r²SCAN predicts that NbPd5Cu2 (I4/mmm) has an unscreened Drude plasma frequency ħω_p of 3.53 eV, a minimum unscreened plasma energy over polarizations of 3.26 eV, a lowest bulk plasmon energy of 8.74 eV, a localized surface plasmon resonance quality factor −ε_1/ε_2 at 633 nm of 0.14, a solar absorptance of an opaque sample of 36 % and a T_lum (film thickness 10 nm) of 14 %.
r²SCAN gives Rh₃PtGe₄ (Pm) an unscreened Drude plasma frequency ħω_p of 3.64 eV, a minimum unscreened plasma energy over polarizations of 1.85 eV, a lowest bulk plasmon energy of 19.69 eV, a solar absorptance of an opaque sample of 51 %, a T_lum (film thickness 10 nm) of 20 % and a hyperbolic bandwidth of 0.22 eV.